transition-state theory on rev-vdW-DF2//r2SCAN+rVV10 predicts that the reaction [C4H11O2Si]* + Mo(CO)6 → [C4H11O2Si]Mo(CO)5* + CO at a full inhibitor layer of butyltrihydroxysilane (bound by Si(nBu)(OH)3 + H* → SiC4H11O2* + H2O; 2.8 per nm²) on amorphous SiO2 with 4.1 OH per nm² (1.45 nm² cell, gas at 10 Pa) (remark: not checked against measurements; an unconfirmed saddle; one patch of a glass that a learned potential made; the separated products may be too high; the slab has a lower form; with estimated vibrations) has a log₁₀ of the net reaction rate per surface site (s⁻¹) at 150 °C, side reactions ignored of -10.8, a log₁₀ of the net reaction rate per surface site (s⁻¹) at 250 °C, side reactions ignored of -8.8 and a log₁₀ of the net reaction rate per surface site (s⁻¹) at 350 °C, side reactions ignored of -7.4.
rev-vdW-DF2//r2SCAN+rVV10 gives the etch step Cl(g) → Cl (on its neighbour Si), with the surface's Ge-Si (the named bond) parted (the first reaction of Cl• near the Ge-Si dimer bond of (*Si)2(*SiCl)GeCl; Ge in place of the reacting Si atom) on Si(100) 2×1 with both atoms of every dimer bearing one Cl (1.18 nm² cell) (remark: not checked against measurements; without the halogen atom's spin-orbit coupling) an initial-state adsorption energy E_ads (negative values indicate binding) of -0.47 eV.
r2SCAN+rVV10 predicts that a short-circuited metal-ferroelectric-metal capacitor with (001)-oriented Pca21 Hf₀.₅Zr₀.₅O₂ and RuAl(110) electrodes (8 cation planes thick, ordered alloy, CsCl-type RuAl strained to fit the film, abrupt single-domain model, polarization counted from cubic fluorite, polarized from bottom to top, with one O vacancy in the outermost layer at the bottom interface, one per 79 Å², neutral cell) (remark: not checked against measurements) has a post-relaxation distance from the vacant lattice site to the closest Zr of 2.23 Å, a post-relaxation distance from the vacant lattice site to the closest Ru of 2.17 Å, a post-relaxation distance from the vacant lattice site to the closest O of 2.22 Å, a post-relaxation distance from the vacant lattice site to the closest Hf of 2.32 Å and a post-relaxation distance from the vacant lattice site to the closest Al of 1.88 Å.
transition-state theory on optB88-vdW//r2SCAN+rVV10 predicts that the reaction O-H* + Ru(chd)(CO)3 → O-Ru(CO)3(chd·H)* (Ru(chd)(CO)3 = tricarbonyl(1,3-cyclohexadiene)ruthenium) on amorphous HfO2 with 6.7 OH per nm² (1.19 nm² cell, gas at 10 Pa) (remark: r2SCAN+rVV10 missed its lab check on sticking probabilities; a lower path may exist; includes a surface proton's move; one patch of a glass that a learned potential made; the product can fall back, so it assumes a further step that takes 1 s; with estimated vibrations) has a log₁₀ of the net reaction rate per surface site (s⁻¹) at 150 °C, side reactions ignored of -20.0, a log₁₀ of the net reaction rate per surface site (s⁻¹) at 250 °C, side reactions ignored of -18.9, a log₁₀ of the net reaction rate per surface site (s⁻¹) at 350 °C, side reactions ignored of -18.2 and a log₁₀ of the net reaction rate per surface site (s⁻¹) at 450 °C, side reactions ignored of -17.6.
LAK on r2SCAN geometries predicts that a Ga atom (bonded to 5 O; 3.88 Å from the defect) at an O vacancy holding two H (charge 0; as two H on metals; the missing O was bonded to 3 Zn; nearest metals Zn at 1.6 Å, Zn at 2.1 Å, Zn at 2.3 Å, Zn at 3.1 Å and In at 3.7 Å) in a-InGaZnO₄ (cooling rate 270 K/ps) (remark: such values missed their lab check; a learned potential made the glass) has a C_Q(⁷¹Ga) of 9.5 MHz.
r2SCAN+rVV10//rev-vdW-DF2 predicts that the reaction CO* → C* + O* on Ni/Si-terminated NiSi(111) precovered with 13.0 Si per nm² (1.16 nm² cell) (remark: not checked against measurements; the surface itself rearranges) has an energy of reaction with all species adsorbed separately of -1.34 eV.
ωB97M-V//ωB97X-D3(BJ) predicts that gaseous BH2(NMe2) (name: (dimethylamino)borane) has a vertical ionization energy of 9.62 eV.
HSE06 on r2SCAN+rVV10 geometries gives TiO₂ (anatase, 8 f.u.) with Sc on 2 of the Ti sites and 2 Li in interstitial positions (lowest arrangement found, stress-free, space group P-1) (remark: not checked against measurements; functionals give different space groups) a calculated electronic band gap of 3.63 eV.
r2SCAN+rVV10 gives monoclinic (P21/c) HfO2 with uncompensated vacancies on 1.56% of the O sites (clamped to the polar phase's (111) plane at -2% biaxial strain, in its own lowest orientation, Hf32O63 cell) (remark: not checked against measurements; the monoclinic phase is strongly distorted) a direction-averaged clamped-strain static permittivity of 19.9, a static permittivity normal to the film at fixed strain, with its long axis at about 55° to the film's normal, its twofold axis at about 55° to the film's normal and the normal within its acute angle of 19.0, an average high-frequency dielectric constant ε_∞ of 4.71, a minimum principal static dielectric constant (clamped, constant strain) of 14.6, an intermediate principal component of the static permittivity tensor (clamped) of 19.4 and a maximum principal value of the clamped static dielectric tensor (constant strain) of 25.7.
DFT (PBEsol) gives Al vacancy diffusion along the Σ3(111)[1-10] symmetric tilt grain boundary in CsCl-type NiAl (remark: not checked against measurements) a migration barrier along [1-10] of 1.76 eV, a migration barrier along [11-2] of 1.76 eV, a lowest-direction migration energy relative to bulk of -0.15 eV and a migration barrier in the easiest direction minus the bulk's, plus the segregation energy of -0.33 eV.
binary-encounter-Bethe (BEB) theory on Hartree-Fock orbitals with an ωB97M-V threshold predicts that gaseous ScMe3 (name: trimethylscandium) (remark: not checked against measurements; Hartree-Fock's electronic state may differ from DFT's) has an electron-impact TICS at 10 eV of 0.353 Å², an electron-impact TICS at 12 eV of 1.15 Å², an electron-impact TICS at 15 eV of 2.76 Å², an electron-impact TICS at 20 eV of 6.14 Å², an electron-impact TICS at 30 eV of 10.3 Å² and an electron-impact TICS at 50 eV of 13.4 Å².
r2SCAN meta-GGA predicts that an O atom (bonded to 2 Ga and 1 Zn; 2.95 Å from the defect) at an O vacancy holding one H (charge -1; as H on metal; the missing O was bonded to 1 In, 1 Ga and 1 Zn; nearest metals Zn at 1.8 Å, In at 2.3 Å, Ga at 2.8 Å, Zn at 3.2 Å and Ga at 3.5 Å) in amorphous oxide with a metal composition of In:Ga:Zn = 1:3:2 (remark: such values missed their lab check; a learned potential made the glass; metals trap two of the electrons, and in HSE06 such forms are almost never as stable as charge +1; includes a lasting rearrangement of the glass; the sign means little, as η is near 1) has a ¹⁷O quadrupolar coupling constant C_Q of 5.33 MHz and an asymmetry parameter of the nuclear quadrupole interaction of 0.96.
r2SCAN meta-GGA predicts that copper (space group Fm-3m, no. 225) (under a constant hydrostatic pressure of 8 GPa, in tension along [100], other stresses relaxed, stress and strain counted from the hydrostatic state) (remark: past the first instability in r2SCAN) has a transverse strain ε_⊥ orthogonal to [010] and the load under an applied tensile strain of 10% of -3.4 %, a transverse strain ε_⊥ orthogonal to [010] and the load under an applied tensile strain of 12.5% of -3.9 %, a transverse strain ε_⊥ orthogonal to [010] and the load under an applied tensile strain of 15% of -4.4 %, a transverse strain ε_⊥ orthogonal to [010] and the load under an applied tensile strain of 17.5% of -4.9 %, a transverse strain ε_⊥ orthogonal to [010] and the load under an applied tensile strain of 20% of -5.2 % and a transverse strain ε_⊥ orthogonal to [010] and the load under an applied tensile strain of 22.5% of -5.6 %.
HISS predicts that Ru_{Al} in α-alumina (net spin 2 μB at charge +1 and 1 μB at charge 0) (remark: such values missed their lab check) has a lattice relaxation energy in charge state +1, starting from the relaxed structure of charge state 0 of 1.07 eV, a Huang–Rhys factor in charge state +1, starting from the geometry of charge state 0 of 12, an effective vibrational energy ħΩ of the charge +1 state along the +1/0 configuration coordinate of 81 meV, a lattice relaxation energy in charge state 0, starting from the relaxed structure of charge state +1 of 1.10 eV, a Huang–Rhys factor in charge state 0, starting from the geometry of charge state +1 of 12 and an effective vibrational energy ħΩ of the charge 0 state along the +1/0 configuration coordinate of 81 meV.
rev-vdW-DF2 gives the surface reaction Al(N(CH₃)₂)3F(ads) → Al(N(CH₃)₂)2F(ads) + N(CH₃)₂(ads) on aluminum-terminated RuAl(100) (remark: this method missed its lab check) an activation energy from the adsorbed reactant of 0.55 eV.
DFT-LDA gives antipolar orthorhombic (Pbca) ZrO2 with Gd on 6.25% of the cation sites, Sc on 6.25% of the cation sites and compensating vacancies on 3.12% of the O sites (stress-free, one quasi-random Zr28Gd2Sc2O62 cell) (remark: not checked against measurements) a shortest edge length of the pseudo-cubic unit cell of 5.030 Å, a pseudocubic lattice parameter b_pc, with a_pc ≤ b_pc ≤ c_pc of 5.063 Å and a longest edge of the pseudocubic cell of 5.191 Å.
PBEsol + transition-state theory with r2SCAN vibrations gives the Zr adatom on Si-terminated CrB-type ZrSi(010) (ideal cut, lowest-energy termination) (remark: the same calculation in r2SCAN missed its lab check on pure metals' adatoms; uses lower magnetic states in which it wasn't relaxed) a log10[D_d (cm²/s)] across [001] at T = 300 °C of -5.7, a log10(δD_s / cm³ s⁻¹) at 100 °C across [001], stoichiometric crystal of -50.7, a log10(δD_s / cm³ s⁻¹) at 300 °C across [001], stoichiometric crystal of -36.3 and a log10(δD_s / cm³ s⁻¹) at 400 °C across [001], stoichiometric crystal of -32.3.
HSE06 hybrid DFT predicts that a Ga vacancy with added H near the interface of amorphous HfO2 on amorphous InGa3Zn2O8 (3.0 Å into the amorphous InGa3Zn2O8 from interface 1) (remark: one site in one model; the passivant doesn't stay bonded at the defect; its depth differs with its charge) has an integrated spin density in charge state +1 of 1 μ_B, a nearest-neighbour distance of the H atom (H–O), q = +1 of 0.967 Å, a Q(H) from IAO analysis, charge state +1 of 0.38 e and a maximum on-site spin moment from Hirshfeld partitioning, on O, charge state +1 of 0.48 μ_B.
r2SCAN+rVV10 + harmonic transition-state theory on rescaled rev-vdW-DF2 geometries and vibrations gives N out-diffusion at the W(110) surface (1.8 N atoms/nm², from its most stable site up to 2.15 Å deep to that on the surface) a log₁₀ rate constant (s⁻¹) at 200 °C of 10.6, a log₁₀ rate constant (s⁻¹) at 300 °C of 11.0 and a log₁₀ rate constant (s⁻¹) at 400 °C of 11.3.
optB88-vdW//rev-vdW-DF2 predicts that the IrCl₃(a) + H(a) → IrCl₂(a) + HCl(a) step at the silicon-terminated (011) plane of IrSi (indexed with b < a < c) (remark: the same calculation in rev-vdW-DF2 missed its lab check; a bond is so stretched that an adsorbate may be little more than its pieces; a lower path, on which other bonds change too, may exist) has an E_a relative to separately adsorbed reactants of 1.06 eV.
HISS predicts that interstitial O atom in the vicinity of the a-HfO₂/a-InGaZnO₄ interface (0.5 Å into the amorphous HfO2 from interface 1, bonded to 1 O + 1 Zn at charge +2, bonded to 1 Hf + 1 In + 1 Zn at charge -2) (remark: one site in one model; a metastable level in HSE06; the glass itself may hold the carrier; its depth differs with its charge; the same calculation in HSE06 missed its lab check) has a 0/-1 CTL referenced to the VBM of amorphous InGaZnO₄ of 3.09 eV.
r2SCAN+rVV10 gives a surface Mo atom (bonded to 2 O and 10 Mo, and to O and C of the adsorbate; 1.1 Å below the adsorbate-free surface's top heavy atom) beside reacted tricarbonyl(2,3-dimethylbutadiene)ruthenium (split into C8H10O2Ru (on Mo and O) and CO (on Mo)) on 0.5 ML O(3-fold hollow)/Mo(110)-(2×1) (coverage 0.89 per nm²) (remark: other products may be lower) a minimum Mo–O bond length of 2.05 Å, a maximum Mo–O bond length of 2.07 Å, a minimum Mo–Mo bond length of 2.62 Å, an upper end of the Mo–Mo bond-length range of 3.20 Å, a r(Mo_surf–O_ads) of 2.27 Å and a r(Mo_surf–C_ads) of 2.55 Å.
BEEF-vdW on rescaled rev-vdW-DF2 geometries gives a substitutional Ni atom in the topmost atomic layer of the stepped Ru(10-15) surface (remark: the same calculation in rev-vdW-DF2 missed its lab check on pure metals) a substitution energy E_sub (Ni from FM bulk Ni, Ru to bulk Ru) of -0.29 eV and an energy change on moving the impurity to this site from an equivalent site 3.9 Å below the surface of -0.64 eV.
PBE0-D3(BJ) on r2SCAN+rVV10 geometries gives the reaction Si-O + H2 → Si-H + H-O of one molecule with one Si-O bond in FSG (SiOF) with 7 at.% F (modeled as Si₃₆F₈O₆₈) (mean over 3 typical bonds) (remark: barely checked against measurements; the glass is a bond-switching model; probably about 0.2 eV too low, to judge by coupled cluster on molecules; at some sites a higher saddle may lie on the way) a TS energy (relative to the isolated molecule and bare glass) of 2.60 eV and a reaction barrier measured from the molecule's most stable state beside the bond of 2.75 eV.